Computed values

Hf3Fe4Al (R-3m) was studied in DFT (PBEsol), where its C33 equals 299.9 GPa, its C44 equals 107.0 GPa, its Poisson's ratio ν_H in the Hill approximation equals 0.281, its speed of sound (longitudinal, polycrystalline) equals 5.218 km/s, its polycrystalline transverse sound velocity equals 2.881 km/s and its Debye characteristic temperature from elastic data equals 396.6 K. Within DFT (PBEsol), Ag2Cu3 (R-3m) is found to have a C33 of 223.7 GPa, a C44 of 38.62 GPa, a Poisson's ratio ν_H in the Hill approximation of 0.369, a speed of sound (longitudinal, polycrystalline) of 4.439 km/s, a polycrystalline transverse sound velocity of 2.023 km/s and a Debye characteristic temperature from elastic data of 284.0 K. Within r2SCAN meta-GGA, YLuBi2 (P4/mmm) is found to have a C33 of 141.3 GPa, a C44 of 26.62 GPa, a Poisson's ratio ν_H in the Hill approximation of 0.239, a speed of sound (longitudinal, polycrystalline) of 3.448 km/s, a polycrystalline transverse sound velocity of 2.019 km/s and a Debye characteristic temperature from elastic data of 212.9 K. W3Ag2Ni (P4/mmm) was studied in r2SCAN meta-GGA, where its C33 equals 295.6 GPa, its C44 equals 110.6 GPa, its Poisson's ratio ν_H in the Hill approximation equals 0.369, its speed of sound (longitudinal, polycrystalline) equals 4.524 km/s, its polycrystalline transverse sound velocity equals 2.060 km/s and its Debye characteristic temperature from elastic data equals 279.3 K. CaIn2CdCl6 (R3) was studied in DFT (PBEsol), where its C33 equals 26.08 GPa, its C44 equals 10.13 GPa, its Poisson's ratio ν_H in the Hill approximation equals 0.368, its speed of sound (longitudinal, polycrystalline) equals 3.242 km/s, its polycrystalline transverse sound velocity equals 1.483 km/s and its Debye characteristic temperature from elastic data equals 164.2 K. Within HSE06 hybrid DFT, RbLaSe2 (R-3m) (on the lattice of RbLaS2) is found to have a C33 of 77.02 GPa, a C44 of 32.80 GPa, a Poisson's ratio ν_H in the Hill approximation of 0.299, a speed of sound (longitudinal, polycrystalline) of 4.133 km/s, a polycrystalline transverse sound velocity of 2.214 km/s and a Debye characteristic temperature from elastic data of 235.0 K. Within HSE12s, TaCuSi (P63/mmc) is found to have a C33 of 255.4 GPa, a C44 of 135.4 GPa, a Poisson's ratio ν_H in the Hill approximation of 0.281, a speed of sound (longitudinal, polycrystalline) of 5.630 km/s, a polycrystalline transverse sound velocity of 3.105 km/s and a Debye characteristic temperature from elastic data of 426.6 K. Ca3Al3Si2NbO14 (P321) was studied in r2SCAN meta-GGA, where its C33 equals 241.0 GPa, its C44 equals 52.07 GPa, its Poisson's ratio ν_H in the Hill approximation equals 0.304, its speed of sound (longitudinal, polycrystalline) equals 7.218 km/s, its polycrystalline transverse sound velocity equals 3.830 km/s and its Debye characteristic temperature from elastic data equals 558.2 K. Within r2SCAN meta-GGA, Mg6CuGa2 (P-62m) is found to have a C33 of 68.25 GPa, a C44 of 29.08 GPa, a Poisson's ratio ν_H in the Hill approximation of 0.261, a speed of sound (longitudinal, polycrystalline) of 5.272 km/s, a polycrystalline transverse sound velocity of 3.000 km/s and a Debye characteristic temperature from elastic data of 372.6 K. Li2PbF6 (R3) was studied in DFT (PBEsol), where its C33 equals 47.36 GPa, its C44 equals 16.15 GPa, its Poisson's ratio ν_H in the Hill approximation equals 0.257, its speed of sound (longitudinal, polycrystalline) equals 3.338 km/s, its polycrystalline transverse sound velocity equals 1.909 km/s and its Debye characteristic temperature from elastic data equals 271.7 K. Ta3TiC2Si2 (P3m1) was studied in DFT (PBEsol), where its C33 equals 337.0 GPa, its C44 equals 188.3 GPa, its Poisson's ratio ν_H in the Hill approximation equals 0.301, its speed of sound (longitudinal, polycrystalline) equals 5.787 km/s, its polycrystalline transverse sound velocity equals 3.087 km/s and its Debye characteristic temperature from elastic data equals 433.7 K. Hf3GeO8 (I-42m) was studied in HSE06 hybrid DFT, where its C33 equals 356.2 GPa, its C44 equals 13.79 GPa and its Poisson's ratio ν_H in the Hill approximation equals 0.399. ordered Ir3In0.5Al0.5 (P4/mmm) was studied in DFT (PBEsol), where its C33 equals 368.1 GPa, its C44 equals 148.0 GPa, its Poisson's ratio ν_H in the Hill approximation equals 0.342, its speed of sound (longitudinal, polycrystalline) equals 4.819 km/s, its polycrystalline transverse sound velocity equals 2.362 km/s and its Debye characteristic temperature from elastic data equals 323.2 K. LuPt3Ge (P4mm) was studied in r2SCAN meta-GGA, where its C33 equals 210.1 GPa, its C44 equals 28.42 GPa, its Poisson's ratio ν_H in the Hill approximation equals 0.337, its speed of sound (longitudinal, polycrystalline) equals 3.645 km/s, its polycrystalline transverse sound velocity equals 1.809 km/s and its Debye characteristic temperature from elastic data equals 228.5 K. Hf5MoNi4 (P4/mmm) was studied in DFT (PBEsol), where its C33 equals 218.6 GPa, its C44 equals 52.74 GPa, its Poisson's ratio ν_H in the Hill approximation equals 0.362, its speed of sound (longitudinal, polycrystalline) equals 4.253 km/s, its polycrystalline transverse sound velocity equals 1.980 km/s and its Debye characteristic temperature from elastic data equals 263.6 K. SnSi4 (I41/amd) was studied in DFT-LDA, where its C33 equals 137.5 GPa, its C44 equals 64.68 GPa, its Poisson's ratio ν_H in the Hill approximation equals 0.232, its empirical Vickers hardness estimate equals 8.195 GPa, its speed of sound (longitudinal, polycrystalline) equals 6.658 km/s and its polycrystalline transverse sound velocity equals 3.935 km/s. Within DFT (PBEsol), YRu2AsP (I4mm) is found to have a C33 of 242.5 GPa, a C44 of 69.17 GPa, a Poisson's ratio ν_H in the Hill approximation of 0.275, a speed of sound (longitudinal, polycrystalline) of 5.876 km/s, a polycrystalline transverse sound velocity of 3.273 km/s and a Debye characteristic temperature from elastic data of 429.1 K. TaNi2Si2 (I4/mmm) was studied in DFT (PBEsol), where its C33 equals 337.5 GPa, its C44 equals 90.72 GPa, its Poisson's ratio ν_H in the Hill approximation equals 0.330, its speed of sound (longitudinal, polycrystalline) equals 5.937 km/s, its polycrystalline transverse sound velocity equals 2.992 km/s and its Debye characteristic temperature from elastic data equals 429.4 K. Within r2SCAN meta-GGA, KSbTe2 (R3m) (on the lattice of RbSbTe2) is found to have a C33 of 40.65 GPa, a C44 of 11.16 GPa, a Poisson's ratio ν_H in the Hill approximation of 0.246, a speed of sound (longitudinal, polycrystalline) of 2.975 km/s, a polycrystalline transverse sound velocity of 1.727 km/s and a Debye characteristic temperature from elastic data of 169.9 K. Within DFT (PBEsol), LiZrPd2 (P6_3/mmc) is found to have a C33 of 242.3 GPa, a C44 of 44.03 GPa, a Poisson's ratio ν_H in the Hill approximation of 0.340, a speed of sound (longitudinal, polycrystalline) of 4.809 km/s, a polycrystalline transverse sound velocity of 2.365 km/s and a Debye characteristic temperature from elastic data of 312.3 K. Within DFT (PBEsol), RbNa2AgO2 (I4/mmm) is found to have a C33 of 65.57 GPa, a C44 of 3.22 GPa and a Poisson's ratio ν_H in the Hill approximation of 0.372. Ta6Pd7 (R-3m) was studied in r2SCAN meta-GGA, where its C33 equals 378.2 GPa, its C44 equals 46.16 GPa, its Poisson's ratio ν_H in the Hill approximation equals 0.346, its speed of sound (longitudinal, polycrystalline) equals 4.740 km/s, its polycrystalline transverse sound velocity equals 2.298 km/s and its Debye characteristic temperature from elastic data equals 303.6 K. NbTaGe (I4/mmm) was studied in HSE12s, where its C33 equals 399.1 GPa, its C44 equals 51.03 GPa and its Poisson's ratio ν_H in the Hill approximation equals 0.351. La3Te4 (R-3m) was studied in r²SCAN+rVV10, where its C33 equals 36.64 GPa, its C44 equals 9.31 GPa and its Poisson's ratio ν_H in the Hill approximation equals 0.305. Within r2SCAN meta-GGA, K5AgO2Se (P4/mmm) is found to have a C33 of 64.09 GPa, a C44 of 7.56 GPa, a Poisson's ratio ν_H in the Hill approximation of 0.304, a speed of sound (longitudinal, polycrystalline) of 3.957 km/s, a polycrystalline transverse sound velocity of 2.100 km/s and a Debye characteristic temperature from elastic data of 229.1 K. ZrPd5In (P4/mmm) was studied in SG4, where its C33 equals 189.3 GPa, its C44 equals 81.75 GPa, its Poisson's ratio ν_H in the Hill approximation equals 0.325, its speed of sound (longitudinal, polycrystalline) equals 4.761 km/s, its polycrystalline transverse sound velocity equals 2.426 km/s and its Debye characteristic temperature from elastic data equals 314.7 K. Within DFT (PBEsol), Ba4Pd4Li3CdZn4 (R3m) is found to have a C33 of 49.36 GPa, a C44 of 11.01 GPa, a Poisson's ratio ν_H in the Hill approximation of 0.337, a speed of sound (longitudinal, polycrystalline) of 3.202 km/s, a polycrystalline transverse sound velocity of 1.588 km/s and a Debye characteristic temperature from elastic data of 183.9 K. Sr2AuP (R3m) was studied in LC-ωPBE+SOC, where its C33 equals 46.27 GPa, its C44 equals 12.73 GPa, its Poisson's ratio ν_H in the Hill approximation equals 0.275, its speed of sound (longitudinal, polycrystalline) equals 3.176 km/s, its polycrystalline transverse sound velocity equals 1.769 km/s and its Debye characteristic temperature from elastic data equals 184.0 K. Rb2PdNiH6 (P-3m1) (on the lattice of K2PdNiH6) was studied in r2SCAN meta-GGA, where its C33 equals 175.9 GPa, its C44 equals 8.04 GPa, its Poisson's ratio ν_H in the Hill approximation equals 0.325, its speed of sound (longitudinal, polycrystalline) equals 3.870 km/s, its polycrystalline transverse sound velocity equals 1.971 km/s and its Debye characteristic temperature from elastic data equals 275.6 K. Within DFT (PBEsol), ScCrC2 (P4/nmm) is found to have a C33 of 490.6 GPa, a C44 of 62.08 GPa, a Poisson's ratio ν_H in the Hill approximation of 0.328, a speed of sound (longitudinal, polycrystalline) of 8.021 km/s, a polycrystalline transverse sound velocity of 4.058 km/s and a Debye characteristic temperature from elastic data of 624.6 K. Cr3N2 (R-3c) was studied in r2SCAN meta-GGA, where its C33 equals 520.3 GPa, its C44 equals 156.8 GPa, its Poisson's ratio ν_H in the Hill approximation equals 0.295, its speed of sound (longitudinal, polycrystalline) equals 8.838 km/s, its polycrystalline transverse sound velocity equals 4.766 km/s and its Debye characteristic temperature from elastic data equals 762.9 K. Ga3Se3S (R-3m) was studied in DFT (PBEsol), where its C33 equals 113.3 GPa, its C44 equals 18.37 GPa, its Poisson's ratio ν_H in the Hill approximation equals 0.364, its speed of sound (longitudinal, polycrystalline) equals 4.186 km/s, its polycrystalline transverse sound velocity equals 1.933 km/s and its Debye characteristic temperature from elastic data equals 233.6 K.